r2SCAN predicts that Y2Sn3 intermetallic (P4/m, no. 83) has a unscreened plasma energy of free electrons of 3.26 eV, a least unscreened plasma energy over polarisations of 2.63 eV, a lowest plasmon of 13.97 eV, a plasmonic quality −ε1/ε2 at 633 nm of 0.17, a sunlight absorbed by an opaque piece of 39 % and a daylight through a 10 nm film of 20 %.

r2SCAN gives Sc3Zn4Ga2 intermetallic (C2/m, no. 12) a nearest neighbours (Zn–Zn) of 2.46 Å, a nearest neighbours (Zn–Ga) of 2.50 Å and a nearest neighbours (Sc–Zn) of 2.87 Å.

r2SCAN gives the strontium palladium uranium oxide Sr2PdUO6 (C2/m, no. 12) a r2SCAN gap without the coupling of 1.33 eV.

r2SCAN gives K4P4O12·2H2O (P-1, no. 2) an electron effective mass of 0.55 electron masses.